The reaction O-H* + MoCl5 → O-MoCl4* + HCl at a full inhibitor layer of (tert-butyl)(dimethylamino)dimethylsilane (bound by SiMe2(tBu)(NMe2) + H* → SiC6H15* + C2H7N; 2.1 per nm²), less one molecule per cell, on amorphous SiO₂ with 4.1 OH/nm² (surface cell area 1.45 nm², p = 10 Pa) was studied in transition-state theory on r2SCAN+rVV10 (remark: not checked against measurements; one patch of a glass that a learned potential made; the slab has a lower form; with estimated vibrations), where its log10 of the desorption rate constant of the gaseous product in s⁻¹ at 400 °C equals 10.8 and its lg of the reactive collision probability at the surface at 400 °C equals -5.6.